DFT results

reaction Rh(hfac)(CO)2(g) + 5/4 N2H4(g) → Rh(s) + CF3CHO(g) + 2 HCN(g) + 3 CO(g) + 1/4 N2(g) + 3 HF(g), hfac: hexafluoroacetylacetonate | ωB97M-V with measured sublimation enthalpies (remark: this method missed its lab check) | reaction enthalpy at 298 K 1.08 eV